* Q³ α-cristobalite SiO<sub>2</sub>(101) surface (4.9 SiOH nm⁻²), band of the rock of CH3 bonded to Ga (mixed with the motion of the slab's own bonds; 4 modes per cell) at the reacting site after the step O-SiMe3* + GaMe3 → O-GaMe2* + SiMe4 (earlier: SiMe3(NMe2) binds at O-H and loses NMe2 as HNMe2), slab model with a cell area of 1.6 nm²: r2SCAN+rVV10 (remark: such values missed their lab check in r2SCAN+rVV10; the product may have lower forms; less sure, as it couples to atoms that were held) intensity-weighted average harmonic wavenumber 737 cm⁻¹, harmonic wavenumber after deuteration (H → D) 601 cm⁻¹
* NH<sub>2</sub>/NH-terminated β-Si<sub>3</sub>N<sub>4</sub>(10-10) (4.5 NH<sub>2</sub> nm⁻², 4.5 NH nm⁻²), band of the scissor of NH2 bonded to Si (6 modes per cell) at the reacting site before the step N-H* + HfCl4 → N-HfCl3* + HCl, slab model with a cell area of 1.3 nm²: PBEsol (remark: such values missed their lab check in r2SCAN+rVV10) intensity-weighted average harmonic wavenumber 1514 cm⁻¹
* Si(100)-(2×1):H with one H bonded to each Si of every dimer, gain peak (mostly the antisymmetric C-H stretch of CH3 bonded to C; the higher in wavenumber of 2 such) in the infrared difference spectrum (after less before, reacting groups only, field normal to the surface, 20 cm-1 line width) of the step Si-H* + Ir(acac)3 → Si-Ir(acac)2* + Hacac, slab model with a cell area of 1.2 nm²: r2SCAN+rVV10 (remark: the product may have lower forms) vibrational frequency in the harmonic approximation 3132 cm⁻¹